DFT results

amorphous InGaZnO4, In atom (with a share of the trapped electrons; neighbours O at 2.10, 2.14, 2.17 and 2.38 Å; nearest metal In at 2.80 Å; 2.7 Å from the defect) at interstitial H (charge -1; as a hydroxyl; nearest metals Zn at 2.2 Å, Ga at 2.4 Å, Ga at 2.6 Å, In at 2.7 Å and Ga at 3.1 Å) by LAK ΔSCF on r2SCAN geometries (remark: not checked against measurements; a learned potential made the glass; the structure isn't a minimum in HSE06; metals trap two of the electrons, and in HSE06 such forms are almost never as stable as charge +1; includes a lasting rearrangement of the glass; without the cell's charged background, about 0.2 eV higher per unit of positive charge) → core-level In 3d binding-energy shift (relative to its element's mean in the defect-free film) -0.41 eV